Calculated properties

Formula & System & Theory & Remark & ¹⁷O quadrupole coupling constant (C_Q) [MHz] \\
\hline
reduced-density amorphous InGaZnO$_{4}$ (ρ = 4.75 g cm⁻³) & O atom (bonded to 1 In and 2 Zn at 1.91 to 2.06 Å), pristine structure from quench run 5 & r²SCAN with semicore states & such values missed their lab check; a learned potential made the glass & 5.31 \\